First-principles data

## gaseous Sb(NH2), name: amidoantimony
ωB97X-D3(BJ) results
remark: a ground state's spin is unsure
Sb–N distance: 2.020 Å